Relaxed structures from a DFT study of the gas-phase protolysis Al(CH3CH(CH3)O)(CH3)(NH2) + NH3 → Al(CH3CH(CH3)O)(NH2)2 + CH4

They can include metastable forms and fragments. Learned potentials proposed many of the starting structures.

A free molecule (1 Al, 3 C, 11 H, 2 N and 1 O atoms, singlet), relaxed in ωB97X-D3(BJ):
18
pbc="F F F"
Al 1.038 -1.052 -0.505
C -1.082 0.534 1.67
H -0.521 0.159 2.54
H -1.878 1.204 2.032
H -1.56 -0.328 1.173
C -0.144 1.259 0.707
H 0.3 2.119 1.242
C -0.878 1.79 -0.522
H -1.35 0.964 -1.08
H -0.173 2.301 -1.196
H -1.666 2.506 -0.237
O 0.925 0.419 0.326
N -0.376 -1.906 -1.146
H -1.331 -1.596 -1.064
H -0.34 -2.779 -1.649
N 2.658 -1.724 -0.72
H 3.497 -1.285 -0.375
H 2.88 -2.584 -1.195

The reactants' complex (1 Al, 4 C, 15 H, 2 N and 1 O atoms, singlet), relaxed in ωB97X-D3(BJ):
23
pbc="F F F"
Al 0.585 -0.555 -0.861
C 0.7 0.806 -2.273
H 1.19 1.726 -1.91
H 1.285 0.461 -3.145
H -0.295 1.108 -2.648
C 0.196 1.69 1.345
H 1.217 1.54 0.954
H -0.375 2.271 0.602
H 0.277 2.286 2.269
C -0.488 0.347 1.604
H 0.128 -0.21 2.342
C -1.882 0.532 2.197
H -2.516 1.104 1.499
H -2.356 -0.448 2.366
H -1.843 1.071 3.158
O -0.588 -0.412 0.422
N 2.134 -1.367 -0.401
H 2.298 -1.797 0.497
H 3.02 -1.154 -0.833
N -0.524 -2.053 -1.716
H 0.024 -2.908 -1.738
H -0.876 -1.862 -2.648
H -1.31 -2.176 -1.081
